Ba₄Mg₄Si₃Ge (Pm) by PBEsol -> Hill shear modulus 24.68 GPa, Hill-averaged Young's modulus 60.86 GPa, maximum zone-centre vibrational frequency of the computational cell 254.3 cm^-1, ΔE_mix vs. Pnma BaMgSi and Pnma BaMgGe 0.119 meV/atom, Voigt-Reuss-Hill Poisson ratio ν_VRH 0.233, isotropic aggregate VP 4.152 km/s
InTaO₃ (C2/m) by r2SCAN -> Hill shear modulus 12.70 GPa, Hill-averaged Young's modulus 34.20 GPa, Voigt-Reuss-Hill Poisson ratio ν_VRH 0.347, isotropic aggregate VP 2.842 km/s, S-wave velocity of the polycrystalline material 1.376 km/s
WMo₂Se₄Te₂ (Cm) by PET-OMat-S+D3(BJ) (machine-learned potential) -> Hill shear modulus 34.63 GPa, Hill-averaged Young's modulus 85.79 GPa, Voigt-Reuss-Hill Poisson ratio ν_VRH 0.239
InLaGa (P6̄2m) by PET-OMAD-S (machine-learned potential) -> Hill shear modulus 24.77 GPa, Hill-averaged Young's modulus 65.41 GPa, elastic stiffness c11 85.84 GPa, elastic stiffness c12 47.31 GPa, elastic stiffness c13 46.82 GPa, elastic stiffness c33 92.88 GPa
SiSO (I2₁2₁2₁) by PBEsol -> Hill shear modulus 25.54 GPa, Hill-averaged Young's modulus 59.89 GPa, Voigt-Reuss-Hill Poisson ratio ν_VRH 0.172, isotropic aggregate VP 5.292 km/s, S-wave velocity of the polycrystalline material 3.329 km/s, ΘD (elastic) 414.1 K
BaPd₂SnSb (P2₁/m) by PET-OMat-S (machine-learned potential) -> Hill shear modulus 22.70 GPa, Hill-averaged Young's modulus 61.16 GPa, Voigt-Reuss-Hill Poisson ratio ν_VRH 0.347, isotropic aggregate VP 3.512 km/s, S-wave velocity of the polycrystalline material 1.700 km/s, ΘD (elastic) 194.6 K
GaGeSe (R3̄m) by rVV10 -> Hill shear modulus 20.51 GPa, Hill-averaged Young's modulus 51.85 GPa, elastic stiffness c11 92.19 GPa, elastic stiffness c12 26.12 GPa, elastic stiffness c13 15.16 GPa, elastic stiffness c33 50.36 GPa
Nb₂CoNi₃ (P6₃/mmc) by SevenNet-l3i5 (machine-learned potential) -> Hill shear modulus 68.06 GPa, Hill-averaged Young's modulus 186.3 GPa, elastic stiffness c11 341.3 GPa, elastic stiffness c12 192.6 GPa, elastic stiffness c13 176.7 GPa, elastic stiffness c33 349.3 GPa